According to r²SCAN+rVV10, R-3m PdCoO2(0001) on I4122 CdAs2(110) has a shortest distance across of 2.32 Å and an interface dipole of 0.89 eV.